Simulation summary

[r2SCAN+rVV10] BrCl3CsRe [No. 40]: mean atomic volume = 29.8 A^3/atom
[r²SCAN] Sr-Pd-Ga compound SrPd2Ga3 [No. 191]: hyperbolic bandwidth = 0.00 eV, mean ε2 over 800–2500 nm (interband only, no Drude term) = 32
[r²SCAN] half-Heusler PdSnZr: minimum Pd–Sn interatomic distance = 2.75 angstrom, minimum Zr–Pd interatomic distance = 2.75 angstrom
[r²SCAN] Sr-Pd-Ga compound Sr3Pd3Ga2 [No. 63]: plasma energy ħω_p = 3.00 eV, r.m.s. Fermi speed = 4.19 ×10⁵ m/s, ρ_0λ product = 25.0 ×10⁻¹⁶ Ω m², min. plasma freq. = 1.91 eV, max. plasma freq. = 3.64 eV, product of resistivity and electron mean free path along the most favourable axis = 19.6 ×10⁻¹⁶ Ω m²
[r²SCAN] Au-In-Ga compound AuInGa [No. 129]: 11 component of the elastic stiffness tensor in Voigt notation = 112 GPa, 12 component of the elastic stiffness tensor in Voigt notation = 59.9 GPa, 13 component of the elastic stiffness tensor in Voigt notation = 63.5 GPa, 33 component of the elastic stiffness tensor in Voigt notation = 95.1 GPa, 44 component of the elastic stiffness tensor in Voigt notation = 26.8 GPa, 66 component of the elastic stiffness tensor in Voigt notation = 17.0 GPa
[r²SCAN] Y3ScIn [Cmcm]: maximum local spin magnetic moment μ_spin within a sphere = 0.67 Bohr magnetons
[r²SCAN] CrNiRh6 [P4/mmm]: ε″ (interband, 0.5 eV) = 152, ε″ (interband, 0.75 eV) = 83, ε″ (interband, 1 eV) = 69, ε″ (interband, 1.25 eV) = 54, ε″ (interband, 1.5 eV) = 47, ε″ (interband, 2 eV) = 31
[r2SCAN+rVV10] AsNSr3 [No. 11]: mean Sr Bader volume = 23.4 Å^3, mean As Bader volume = 55.6 Å^3, mean N Bader volume = 30.1 Å^3
[r²SCAN] Mn-Pd-Au compound MnPdAu2 [No. 119]: hyperbolic bandwidth = 0.00 eV, mean ε2 over 800–2500 nm (interband only, no Drude term) = 18
[r²SCAN] Sr-Au-Ga-Sn compound SrAu2Ga2Sn [No. 164]: enthalpy of formation = -0.42 eV per atom
[r2SCAN + SOC] barium magnesium selenide BaMgSe2 [No. 63]: valence-band spin splitting = 0.00 meV, linear-in-k valence-band spin-splitting parameter = 0.00 eV Å, spin splitting of the conduction band = 0.00 meV, conduction-band spin-splitting coefficient α = 0.00 eV Å
[r²SCAN] Cu-Ga compound Cu15Ga [No. 123]: shortest Cu–Cu bond length = 2.52 angstrom, minimum Cu–Ga interatomic distance = 2.55 angstrom